DFT results

- Hg2CuBS4 (space group I-4): PET-OMAD-S (machine-learned potential) enthalpy of formation -0.3 eV/atom
- BaZn2Bi2 (space group P-3m1): r2SCAN enthalpy of formation -0.5 eV/atom
- Hf2Ti3CN4 (space group I4mm): r2SCAN+SOC (remark: doubtful: it includes the strain energy of another functional's geometry) enthalpy of formation -1.7 eV/atom
- Pd5Pt3Te12 (space group Pm): PET-OMat-S (machine-learned potential) enthalpy of formation -0.3 eV/atom
- FeNaO6I (space group P312): r2SCAN enthalpy of formation -1.0 eV/atom
- PbSrGeSe4 (space group Ama2): LAK (remark: doubtful: it includes the strain energy of another functional's geometry) enthalpy of formation -1.0 eV/atom
- ordered YGa0.2Al0.8 (space group P4/mmm): r2SCAN enthalpy of formation -0.5 eV/atom
- Sc5GeS5 (space group C2/m): r2SCAN enthalpy of formation -2.0 eV/atom
- Cu2HfSi2 (space group I4/mmm): HSE06 (remark: doubtful: it includes the strain energy of another functional's geometry) enthalpy of formation -0.4 eV/atom
- ZnCuLa4 (space group P4/mmm): MACE-MPA-0 (machine-learned potential) enthalpy of formation -0.1 eV/atom
- SrNi4P2 (space group P42/mnm): PBEsol enthalpy of formation -0.6 eV/atom
- Bi2La3Se (space group P-3m1): r2SCAN enthalpy of formation -1.6 eV/atom
- Mg3ZnO4 (space group Imm2): mBEEF (remark: doubtful: it includes the strain energy of another functional's geometry) enthalpy of formation -2.6 eV/atom
- TlAuBr4 (space group C2/m): rVV10 enthalpy of formation -0.7 eV/atom
- Y4CoAg (space group C2/c): LDA (remark: doubtful: it includes the strain energy of another functional's geometry) enthalpy of formation -0.2 eV/atom
- Ni3Ir (space group P4/mmm): r2SCAN enthalpy of formation 0.1 eV/atom